1. wurtzite aluminium nitride [P6₃mc], Sc–Ca complex (Sc_Al–Ca_Al), charge -1, atom: Ca with 4 N at 2.20 to 2.24 Å, part of the defect: PBEsol ΔSCF on r2SCAN geometries (remark: such values missed their lab check, which had only other elements) Ca 2p core-level binding energy shift relative to substitutional Ca on the Al site in charge state -1 0.02 eV
2. monoclinic hafnium dioxide [P2₁/c], Ta–Ca complex (Ta_Hf–Ca_Hf), charge -1, atom: Ca with 7 O at 2.20 to 2.40 Å, part of the defect: PBEsol ΔSCF on r2SCAN geometries (remark: such values missed their lab check, which had only other elements) Ca 2p core-level binding energy shift relative to substitutional Ca on the Hf site in charge state -2 0.32 eV